Calculated properties

Si-C bond cleavage of the SiF₃-CH₂NH₂ cluster by F⁻ in aqueous solution (pristine or plasma-exposed low-k film model) (plus 3 explicit H2O, etchant conc. 1 M, proceeding associatively) was studied in r2SCAN-D4/SMD//B3LYP-D4 (remark: this method missed its lab check; no saddle was found, so a constrained structure stands in for it), where its ΔG_TS1 referenced to the separate reactants (Si–O bond making and H transfer, T = 25 °C) equals 38.0 kJ mol⁻¹.

Within ωB97M-V/SMD//B3LYP-D4, H₃PO₄-mediated hydrolytic cleavage of the Si–H bond of Si(OH)₃-H in water (plus 3 explicit H2O, etchant conc. 1 M, proceeding associatively) (remark: this method missed its lab check; in ωB97M-V/SMD it lies below a neighboring minimum, so is no barrier from that side) is found to have a Gibbs free energy of the first transition state (Si-O bond formation) relative to the separated reactants at 25 °C of 57.6 kJ mol⁻¹.

the aqueous cleavage of the Si-O bond of Si(OSiH3)2(O⁻)-OSiH3 (a cluster model of SiO2 in an alkali) by water (helped by H3PO4) (plus 3 explicit H2O, etchant conc. 1 M, proceeding associatively) was studied in ωB97M-V/SMD//B3LYP-D4 (remark: this method missed its lab check; in ωB97M-V/SMD it lies below a neighboring minimum, so is no barrier from that side), where its Gibbs free energy of the first transition state (Si-O bond formation) relative to the separated reactants at 25 °C equals -4.0 kJ mol⁻¹ and its Gibbs free energy change at 25 °C from the isolated reactants to the third transition state (transfer of hydrogen) equals -2.2 kJ mol⁻¹.

Si–Si bond rupture in aqueous medium with NH₂O⁻ as the etching species (silicon represented by the cluster SiF₃–SiH₃) (plus 3 explicit H2O, etchant conc. 1 M, proceeding associatively) was studied in LC-ωPBE-D3(BJ)/SMD//B3LYP-D4 (remark: this method missed its lab check; no saddle was found, so a constrained structure stands in for it), where its Gibbs free energy of the first transition state (Si-N bond formation) relative to the separated reactants at 25 °C equals 40.5 kJ mol⁻¹.

Within r2SCAN-D4/SMD//B3LYP-D4, the NH₃-aided attack of water that breaks the Ge–Ge bond of the Ge cluster model GeH(GeH₃)₂-GeH₃ in the aqueous phase (with 3 extra water molecules treated explicitly, 1 mol L⁻¹ etchant, direct pathway involving no adduct) (remark: this method missed its lab check; no saddle was found, so a constrained structure stands in for it) is found to have a ΔG(TS1) vs. separated reactants (Ge-O forms, Ge-Ge breaks, 25 °C) of 128.4 kJ mol⁻¹.

Within DLPNO-CCSD(T)/CBS//B3LYP-D4 plus ωB97M-V/SMD solvation, aqueous HF cleavage of the Si-O bond of Si(CH₃)₂-O in the ring cluster Si(CH₃)₂O(SiH₂O) (model of a low-k organosilicate dielectric) (plus 3 explicit H2O, etchant conc. 1 M, proceeding associatively) (remark: this method missed its lab check; a structure keeps a stray imaginary mode) is found to have a ΔG_TS1 referenced to the separate reactants (Si–F bond making and H transfer, T = 25 °C) of 43.2 kJ mol⁻¹, a ΔG of the adduct intermediate with respect to the separate reactants at 25 °C of 31.3 kJ mol⁻¹ and a Gibbs free energy of TS2 (Si–O bond cleavage) relative to the separated reactants at 25 °C of 37.8 kJ mol⁻¹.